First-principles data

crystal, symmetry, method, result
Mg4MnNbN6, C2, r2SCAN, B0 185 GPa
AcSn3, R-3m, r2SCAN, E_form -0.50 eV per atom